{"formula": "p(2×2)-reconstructed Si(100) slab (initially adsorbate-free, tilted dimers) with HF added at an areal density of 5.1 nm⁻²", "case": "recoil ejection of H from the surface, one trajectory with 3.707 eV imparted along the outward normal to the topmost atom, H, held to the surface by 1 H-Si bond, 1.18 nm² surface cell at 0 K", "xc": "r²SCAN molecular dynamics", "outward normal displacement of H at t = 2.14 fs [Å]": 0.53, "outward normal displacement of H at t = 4.98 fs [Å]": 1.05, "outward normal displacement of H at t = 9.32 fs [Å]": 1.56, "outward normal displacement of H at t = 15.59 fs [Å]": 2.05}